At the HSE06 level, Au on W's site in 2H-WSe2 (P63/mmc) (remark: a charge may not be stable) shows a lower limit of the stable charge states of -2 e. At the r2SCAN level, an O atom (bonded to 2 In and 2 Zn at 1.92 to 2.33 Å) in amorphous phase of In-Ga-Zn-O with 5:1:6 cation stoichiometry (defect-free, quenched sample 2) (remark: such values missed their lab check; a learned potential made the glass) shows a ¹⁷O C_Q of 0.36 MHz and an asymmetry ηQ of the quadrupole coupling tensor of 0.52. According to ωB97M-V//ωB97X-D3(BJ), the gas-phase dissociation Hf(MeCp)(NMe2)2 → Hf(MeCp)(NMe2) + NMe2 (remark: not checked against measurements; a ground state's spin is unsure; spin-contaminated) has a bond dissociation energy D_0 of 3.88 eV. At the r2SCAN+rVV10 level, a short-circuited CoSi2(001)/Hf0.5Zr0.5O2(001)/CoSi2(001) capacitor with a ferroelectric Pca2_1 film and Si-terminated electrodes (16 cation planes thick, ordered alloy, fluorite-type CoSi2 strained to fit the film, abrupt single-domain model, polarization counted from cubic fluorite, at the interface that the polarization points away from) (remark: not checked against measurements; the electrode is strained by up to 5.1%) shows an interfacial separation (outermost film cations to first electrode plane) of 2.85 Å, a rumpling of the electrode's first atomic plane of 0.10 Å, a Bader charge per unit area of the electrode half nearer the interface of 4.17 e/nm², an avg. Bader charge, outermost film O of -1.50 e and a Δz_max of the film's O beyond its outermost cations of 1.22 Å. According to r2SCAN, an interstitial Cr atom (Cr_{i}) in zinc-blende aluminum phosphide (F-43m, No. 216) has a Bader charge on Cr for defect charge state q = +2 of 0.90 e and a Bader charge on Cr for defect charge state q = +1 of 0.75 e. According to LDA, rutile TiO2 with 2 Er for Ti and 1 O vacancy in 16 formula units (lowest arrangement found, stress-free, space group P1, the ideal rutile cell's axes a ≤ b) (remark: the same calculation in r2SCAN+rVV10 missed its lab check; the rutile cell can't hold a distortion that may lower it; the cell is polar, so this may be a frozen ferroelectric's response; undoped rutile TiO2 comes out much too soft) has a polar soft-mode frequency ωSM along a of 52 cm-1, a b-axis soft-mode frequency of 144 cm-1, a soft-mode frequency along the c axis of 52 cm-1, an a-axis soft-mode contribution normalized to the a-axis ionic dielectric constant of 0.14, a soft-mode fraction of the ionic dielectric constant along b of 0.09 and a fraction of the c-axis ionic permittivity due to the soft mode of 0.56. At the HSE06-D3(BJ)//r2SCAN+rVV10 level, the etch step (*Ge)GeF3 + HCl(g) → *GeH + GeClF3(g) (HCl breaking the last Ge-Ge back bond; once the site has reacted with 2 HF) on germanium (100) surface in the 2×1 reconstruction with one hydrogen atom at each end of every dimer (1.28 nm² cell) (remark: not checked against measurements; may include the relief of strain in an etched pit; other bonds change too) shows a ΔE_rxn with reactants and products at infinite separation of 1.50 eV and an energy of the adsorbed products relative to the separated reactants of 1.05 eV. According to harmonic transition-state theory on rev-vdW-DF2, the reaction HCl* → Cl* + H* on Si-terminated CoSi2(111) precovered with 16.1 Si per nm² (1.12 nm² cell) (remark: this method missed its lab check on clean surfaces' barriers) has a log10 k_fwd (s⁻¹) at 200 °C of 10.0, a log10 k_fwd (s⁻¹) at 300 °C of 10.3, a log10 k_fwd (s⁻¹) at 400 °C of 10.6, a log10 of the reverse rate coefficient in s⁻¹ per surface site at 300 °C, for unit coverages of the reacting species of -1.1 and a log10 of the reactive sticking probability at 300 °C of -2.2. At the r2SCAN-D4//ωB97X-D3(BJ) level, the gas-phase ion-pair dissociation e⁻ + GeFI3 → GeI3⁺ + F⁻ + e⁻ (remark: not checked against measurements) shows a thermodynamic threshold (T = 0 K) of 9.06 eV. At the harmonic transition-state theory on rev-vdW-DF2 level, dissociation of adsorbed Si2H6 into 2 adsorbed SiH3 on Mo(110) at a Cl precoverage of 8.9 nm⁻² (1.12 nm² cell) (remark: this method missed its lab check on clean surfaces' barriers; the layer rearranges into a higher form than its reference, and a lower one may exist; only an estimate, as no saddle converged) shows a log10 of the reverse rate coefficient in s⁻¹ per surface site at 300 °C, for unit coverages of the reacting species of 6.1 and a base-10 logarithm of the reaction probability per incident gas molecule at 300 °C, if not blocked by the layer of -13.9. At the HSE06 level, B on C's site next to B on C's site in 4H-SiC (P63mc) (in its lowest form at each charge) (remark: it may have changed its form; not checked against measurements) shows a (+1/0) charge transition level above the VBM at +2% biaxial strain in the (001) plane of 0.048 eV. According to LAK + Boltzmann transport with a constant mean free path, Rh5Ge3 (Pbam, No. 55) (r2SCAN structure, axes c < a < b) (remark: the same calculation in r2SCAN missed its lab check; a component's sign depends on the scattering that is assumed) has a low-field ordinary Hall constant at 295 K for a field applied along the a direction (positive if hole-like) of 0.529 ×10⁻¹⁰ m³/C, an ordinary Hall coefficient for B ∥ b and ωcτ ≪ 1 at 295 K (RH < 0 for electrons) of 2.27 ×10⁻¹⁰ m³/C, a weak-field ordinary Hall constant at 295 K for a c-axis field (positive if hole-like) of -0.188 ×10⁻¹⁰ m³/C and an orientation-averaged normal Hall coefficient at 295 K (low field, negative for n-type conduction) of 0.871 ×10⁻¹⁰ m³/C.